Calculated properties

Crystal; Symmetry; Theory; Remark; Energy relative to the composition-weighted average of Sc2TiZnN and In2TiZnN in their P4/mmm forms [meV per atom]
Sc3InTi2Zn2N2; Fmmm; r2SCAN; doubtful: the cell and its end members may not have kept one structure; -8.554